DFT results

| Compound | Symmetry | System | Functional | Remark | Result |
|---|---|---|---|---|---|
| Mg$_4$Cd$_2$Y$_3$Ag$_3$ | Imm2 | - | hybrid DFT (HSE06) | - | formation energy -0.24 eV per atom |
| W$_2$Si | Fddd | (010) slab, 8.4 Å thick film | hybrid DFT (HSE06) | doubtful: it includes the strain energy of another functional's geometry | surface energy 2.90 J/m² |
| Li2CaMgCl6 | R3 | Sc substituting for Ca, 1 in 4 | r2SCAN+rVV10 | doubtful: the run may have ended in a false, metastable or unconverged electronic or spin state | substitution energy 2.12 eV |
| CdIn$_2$SnAs$_3$P | Cm | - | DFT (r2SCAN) | - | formation energy -0.29 eV per atom |
| RbLaSiC$_4$N$_8$ | I$\bar{4}$ | - | PBE0 | - | computed widest gap near the Fermi level 6.375 eV; computed gap between filled and empty levels 6.375 eV |
| Ta$_6$CrRu | I4/mmm | (100) slab, 6.7 Å thick film | hybrid DFT (HSE06) | - | density of states within about 0.2 eV of the Fermi level 0.921 states/eV per atom |
| MgCdHg$_2$S$_4$ | I$\bar{4}$2m | - | PET-OMAD-S (machine-learned potential) | - | elastic constant C44 24.75 GPa; Poisson's ratio (Hill average) 0.370; longitudinal speed of sound in a polycrystal 3.763 km/s; transverse speed of sound in a polycrystal 1.707 km/s; elastic Debye temperature 197.6 K |
| ZrRhGe | Pnma | (010) slab, 6.0 Å thick film | vdW-DF2 | doubtful: the cells may differ in a second way, such as a distortion that only some of them made, so their differences needn't come from the stated change | density of states within about 0.2 eV of the Fermi level 0.691 states/eV per atom |
| MnFe2Ni | P3m1 | neutral Mn vacancy, 36-atom cell | DFT (r2SCAN) | doubtful: the cells may differ in a second way, such as a distortion that only some of them made, so their differences needn't come from the stated change | density of states within about 0.4 eV of the Fermi level 0.898 states/eV per atom; spin polarisation near the Fermi level -64.86 % |
| HfFeZn$_4$ | F$\bar{4}$3m | Ta-for-Hf substitution, 1 out of 4 | DFT (r2SCAN) | - | lattice constant a 7.012 Å; mean distance from the doped site to its 16 nearest neighbours 2.904 Å |
| SrTlO2Br | P21/m | (001) surface, 16.4 Å film | WC | - | electron affinity 3.16 eV |
| Co$_3$Sn$_2$ | R$\bar{3}$m | neutral Co antisite on the Sn site (6-fold site), 30-atom host supercell, Co-rich regime | DFT (PBEsol) | - | formation energy 1.39 eV |
| D024 ZrPt$_3$ | - | (0001) slab, 20.8 Å thick film | SG4 | - | computed band gap 0.00 eV |
| AgAl$_6$ | R$\bar{3}$m | neutral Ag antisite on the Al site (site 1 of 3), 28-atom host supercell, Ag-rich regime | hybrid DFT (HSE06) | doubtful: it includes the strain energy of another functional's geometry | formation energy 0.23 eV |
| Y$_8$CP$_3$S$_4$ | R$\bar{3}$m | neutral S-site vacancy (site 1 of 2), periodic cell with 32 atoms | DFT (r2SCAN) | - | mean outward shift of the defect site's first shell of neighbours 0.058 Å; largest shift of a host atom 0.059 Å |
| CrIr$_3$ | Pm$\bar{3}$m | (111) slab, 6.5 Å thick film | mBEEF | doubtful | work function 5.25 eV |
| FePd2Zn | - | (110) film, about 8 Å thick, with In for the outermost Zn | DFT (PBEsol) | - | work function 4.55 eV |
| Sr4Ag | I4/m | (001) surface, 6.0 Å film | HSE03 | - | computed band gap 0.00 eV |
| SrAu$_2$Ge$_2$ | Cmme | - | HSEsol | - | density of states within about 0.4 eV of the Fermi level 0.340 states/eV per atom |
| Mg$_2$CdZn$_3$S$_6$ | P31m | - | MACE-MPA-0 (machine-learned potential) | - | transverse speed of sound in a polycrystal 2.637 km/s; elastic Debye temperature 313.3 K |
| Y$_2$Sc$_3$AlN$_6$ | C2 | Mg-for-Sc substitution (site 2 of 3), 1 out of 12 | DFT (r2SCAN) | - | substitution energy 3.40 eV |
| La$_3$Y$_2$ | R$\bar{3}$m | - | r2SCAN+SOC | - | computed band gap 0.00 eV |
| CaPdBi | - | slab model of the (100) surface, ~11 Å thick, indexed on the ordered crystal's axes, outermost Bi replaced by In | HSE12 | - | work function 3.79 eV |
| Ge2Si7C | R3m | (11-20) surface, 5.6 Å film | vdW-DF | - | density of states within about 0.2 eV of the Fermi level 0.342 states/eV per atom |
| Zr3FeAl3Si2 | P-62m | (10-10) surface, 5.7 Å film | hybrid DFT (HSE06) | - | density of states within about 0.2 eV of the Fermi level 0.474 states/eV per atom |
| YPtCuGa$_2$ | P4/nmm | - | hybrid DFT (HSE06) | - | density of states within about 0.4 eV of the Fermi level 0.430 states/eV per atom |
| RuPS | P2$_1$/c | (100) slab, 5.3 Å thick film | DFT-LDA | doubtful: it includes the strain energy of another functional's geometry | surface energy 1.54 J/m² |
| TiVMoPt | F-43m | (110) surface, 4.3 Å film | DFT (r2SCAN) | - | mean distance to the nearest neighbour 2.488 Å; distance between the film's outermost nuclei 2.275 Å; shortest distance between two atoms 2.454 Å |
| CuZnCr4S8 | I-4m2 | neutral S-on-Cr antisite, 28-atom cell | hybrid DFT (HSE06) | - | density of states within about 0.4 eV of the Fermi level 0.097 states/eV per atom; spin polarisation near the Fermi level 77.07 %; net spin moment of the cell 20 μB; largest spin moment on one atom 2.918 μB |
| RbLiZnTeS | C222$_1$ | - | MACE-MPA-0 (machine-learned potential) | - | volume 27.5 Å³ per atom |
| InGa$_2$PAs$_2$ | P3m1 | neutral As-site vacancy (next to 4 In), 36-atom supercell, elemental reference states | DFT (r2SCAN) | - | formation energy 2.04 eV |
| HfTiMoNi | - | slab model of the (110) surface, approximately 9 Å thick, with Co on the outermost Ni sites | DFT (PBEsol) | doubtful | largest spin moment on one atom 0.152 μB |